Computed values

* a free-standing (111) film of 6 cation layers cut from monoclinic (P21/c) Hf0.5Zr0.5O2, Hf and Zr in alternate planes, bare, doped with 1 Ti for Hf per 49 Å² cell, dopants in the second cation layer: r²SCAN on r²SCAN+rVV10 geometries (remark: not checked against measurements) dopant formation energy with rutile TiO₂ as source and monoclinic HfO₂ as sink 0.162 eV per Ti, dopant-induced shift in the vacuum-level step ΔE_vac (dopant side minus far side) 0.13 eV
* unsupported 6-cation-layer HfO₂ (001) slab cleaved from the antipolar Pbca phase, indexed on a 10.0 × 5.2 × 5.0 Å cell, clean surfaces, 1 Ti substituting for Hf per 52 Å² cell, dopants in the central layers: r²SCAN on r²SCAN+rVV10 geometries (remark: not checked against measurements) dopant formation energy with rutile TiO₂ as source and monoclinic HfO₂ as sink 0.332 eV per Ti, unsigned change in vacuum-level step relative to the undoped film 0.20 eV